compound & symmetry & method & result \\
\hline
Lu3Mg2VS8 & R-3m & r2SCAN shifted to the HSE06 gap & n⊥c (λ = 589 nm) 2.40; refractive index n in the crystallographic c direction at λ = 589 nm 2.48 \\
K2RuF8 & C2/m & r2SCAN & largest spin magnetic moment in an atom-centered sphere 1.61 Bohr magnetons \\